formula	space group	case	theory	remark	result	lab value
ordered Hf0.5Ti0.5SnC2	P3m1, No. 156	-	DFT (PBEsol)	doubtful	average ε∞ 12.24; static refractive index n(0) averaged over directions 3.498	-
CrMn2Ga	Fm-3m	+2.4% biaxial strain in the (001) plane, other dimensions held	BLYP	doubtful	calculated energy gap 0.0 eV	-
Cu2 Lu1 Te4 Y1	P2/m, No. 10	-	optPBE-vdW	-	electron band mass 0.29 mₑ	-
ordered Ga1.5Al0.5O3	R-3, No. 148	-	r2SCAN+D3(BJ)-ATM	-	Γ-point frequency of the computational cell's topmost phonon branch 775.0 1/cm	-
In2 O3	C2/m, No. 12	-	r2SCANh	-	calculated smallest direct gap 2.429 eV	In2 O3 (cubic, Ia-3): band gap = 2.8 eV (direct)
Zn2SiO4-III	Pnma, No. 62	-	PET-OMat-S+D3(BJ) (machine-learned potential)	without LO-TO splitting	ω_max(Γ) 992 1/cm	-
ZrAl2Si	I4/mmm	-	HSE06 hybrid DFT	-	C13 46.15 GPa; C33 224.0 GPa; C44 74.71 GPa; Poisson's ratio νH in the Hill approximation 0.215; longitudinal wave speed cL in a polycrystal 7.315 km/s; polycrystalline transverse sound velocity 4.406 km/s	-
Cd1 S4 Se2 Zn5	P3m1, No. 156	-	DFT (PBEsol)	-	static εr 10	-